* bare TiC(100) versus methylated amorphous SiO2 (a model of SiOCH), with 2.8 Si-CH3 and 1.4 OH per nm², initial uptake of bis(ethylcyclopentadienyl)ruthenium with no inhibitor, at 10 Pa precursor: transition-state theory on optB88-vdW//r2SCAN+rVV10 (no better than guessing on published processes) (remark: r2SCAN+rVV10 missed its lab check on sticking probabilities; first steps on ideal surfaces, not a film's selectivity; one patch of a glass that a learned potential made; the limits are for a further step that takes 1 s or no time; the slab may have a lower form; this approach missed its lab check on selectivity; uptake on SiOCH may be too high) lower limit of log10 of the uptake rate on TiC(100) over that on SiOCH (150 °C) 1.7, lower limit of log10 of the uptake rate on TiC(100) over that on SiOCH (250 °C) 3.5, lower limit of log10 of the uptake rate on TiC(100) over that on SiOCH (350 °C) 2.1, upper limit of log10 of the uptake rate on TiC(100) over that on SiOCH (150 °C) 13.6, upper limit of log10 of the uptake rate on TiC(100) over that on SiOCH (250 °C) 10.1, upper limit of log10 of the uptake rate on TiC(100) over that on SiOCH (350 °C) 7.6